Q: What does r²SCAN give for an Ag2Al(001) slab (space group C2/c) (t_film = 11.5 Å)?
A: The mean NN distance is 2.791 Å, the film thickness (nucleus to nucleus) is 9.482 Å and the shortest interatomic distance d_min is 2.785 Å.

Task: estimate the PBEsol+DMFT result for Cu substituting for W in scheelite-type BaWO4 (space group I41/a) (25% Cu).
Answer: long-time d-shell moment in the paramagnet (maximum over sites) 0.162 μB and max. d-shell μ_inst 0.854 μB

Q: What does r²SCAN give for a neutral Cu-on-Ti antisite (6-fold site) in Ti10CuSb5 (space group C2) (32-atom cell)?
A: The density of states N(E) averaged over approximately EF ± 0.4 eV is 0.856 states/eV per atom.

Q: What does r²SCAN give for MnCo6P4 (space group P-6m2) (remark: doubtful)?
A: The E_form is -0.52 eV/atom.

Q: What does r²SCAN give for neutral antisite scandium on the aluminum sublattice in Sc2MoAl3 (space group R-3m) (24-site supercell)?
A: The density of states N(E) averaged over approximately EF ± 0.4 eV is 0.759 states/eV per atom.

Task: estimate the r2SCAN+SOC result for WCoGe2Si2 (space group P4/mmm).
Answer: density of states N(E) averaged over approximately EF ± 0.4 eV 0.300 states/eV per atom

Q: What does rSCAN give for gallium on the platinum site in PtSSe (space group P-3m1) (1 out of 8) (remark: doubtful: it includes the strain energy of another functional's geometry)?
A: The ΔE_sub is -0.06 eV.

Task: estimate the r2SCAN+rVV10 result for Lu substituting for Mn in MnB (space group Cmcm) (12.5% Lu).
Answer: density of states N(E) averaged over approximately EF ± 0.4 eV 0.406 states/eV per atom, degree of spin polarisation around EF 5.39 %, net magnetic moment of the simulation cell (spin only) 14.42 μB and max. atomic spin moment ms 2.431 μB

Q: What does HISS give for the (110) surface of IrCoGa2 (space group P4/mmm) (6.3 Å film)?
A: The magnetization M is 0.36 μB per atom.

Q: What does PBEsol give for the neutral sodium vacancy in NaBe4As3 (space group R-3m) (32-atom cell, chemical potentials of the pure elements)?
A: The formation enthalpy is 1.58 eV.

Task: estimate the PET-MAD-S 1.6 (machine-learned potential) result for Y6PbGeC2 (space group Fm-3m).
Answer: compression modulus 82 GPa

Task: estimate the rev-vdW-DF2 result for tungsten on the tantalum site (site 2 of 2) in Ta3Mo8 (space group C2/m) (1 out of 9).
Answer: density of states N(E) averaged over approximately EF ± 0.4 eV 0.502 states/eV per atom

Q: What does HSE06 give for a Ca2BiSb(11-20) slab (space group R3m) (t_film = 7.3 Å) (remark: doubtful: it includes the strain energy of another functional's geometry)?
A: The surface energy is 0.70 J/m^2.

Task: estimate the HSE06 result for TiRu2Pt2Al3 (space group P4mm) (remark: doubtful: it includes the strain energy of another functional's geometry).
Answer: E_form -1.08 eV/atom

Task: estimate the r²SCAN result for the (11-20) surface of AuInSn2 (space group R3m) (6.5 Å film).
Answer: work function Φ 4.19 eV

Task: estimate the vdW-DF-cx result for ZrTi2V2N5 (space group I4/mmm).
Answer: calculated bandgap 0.00 eV

Task: estimate the optB88-vdW result for Ba4Sr2Ca3 (space group C2/m) (remark: doubtful: it includes the strain energy of another functional's geometry).
Answer: E_form 0.02 eV/atom

Task: estimate the HSE12s result for a (10-10) film of Y3RhGa3Sn2 (about 12 Å thick (on the ordered crystal's own axes), with Ge for the outermost Sn).
Answer: work function Φ 3.18 eV

Task: estimate the MS0 result for U3Bi4 (space group I-43d).
Answer: density of states N(E) averaged over approximately EF ± 0.4 eV 1.290 states/eV per atom, degree of spin polarisation around EF 62.42 % and max. atomic spin moment ms 2.278 μB
In experiments on it, the ordered moment is 2.31 μB (Th3P4 type, for U, U5-6 sites, net moment along [001]).

Q: What does LDA give for a Ba3LaO4(010) slab (space group C2/m) (t_film = 9.4 Å) (remark: doubtful: it includes the strain energy of another functional's geometry)?
A: The surface energy is 0.98 J/m^2.

Task: estimate the LDA result for gallium on the tungsten site in WAs2 (space group C2/m) (1 out of 12).
Answer: density of states N(E) averaged over approximately EF ± 0.4 eV 0.428 states/eV per atom

Task: estimate the BEEF-vdW result for a Na2HgF4(010) slab (space group C2/m) (t_film = 8.5 Å).
Answer: valence band maximum below the vacuum level 6.48 eV

Task: estimate the r2SCAN+SOC result for hafnium on the yttrium site in YNi5B2 (space group Immm) (1 out of 4).
Answer: ΔE_sub 0.03 eV

Q: What does optB86b-vdW give for the (110) surface of Nb3In (space group P4/mmm) (4.8 Å film)?
A: The work function Φ is 4.67 eV.

Task: estimate the r²SCAN result for a MoCo3Ni4(100) slab (space group I4/mmm) (t_film = 8.7 Å).
Answer: work function Φ 4.56 eV

Task: estimate the HSE06 result for a Cd6SSe5(10-10) slab (space group P31m) (t_film = 19.2 Å).
Answer: calculated Eg (direct) 1.992 eV

Task: estimate the r²SCAN result for a neutral Ru vacancy (14-fold site) in Ru5Si3 (space group P63/mcm) (32-atom cell).
Answer: density of states N(E) averaged over approximately EF ± 0.4 eV 0.633 states/eV per atom

Task: estimate the EAM (force field) result for CuPt7Au (space group Imm2).
Answer: volume 14.8 Å^3/atom

Task: estimate the rVV10 result for the neutral selenium vacancy in TiSnS2Se2 (space group P-3m1) (54-site supercell) (remark: doubtful: the moment doesn't fit the electron count, so bands are partly filled on this k-mesh).
Answer: net magnetic moment of the simulation cell (spin only) 0.907 μB and max. atomic spin moment ms 0.073 μB

Task: estimate the PBEsol result for TaNb2WMo4 (space group P2/m).
Answer: E_form -0.09 eV/atom

Q: What does PET-MAD-S 1.6 (machine-learned potential) give for Hg3ZnSeTe3 (space group Pmm2)?
A: The compression modulus is 43 GPa.

Task: estimate the PBEsol result for a (100)-oriented film of SrIn2Bi (about 10 Å thick, orientation given in the ordered crystal's axes, with thallium in place of the outermost indium) (remark: doubtful).
Answer: density of states N(E) averaged over approximately EF ± 0.2 eV 0.401 states/eV per atom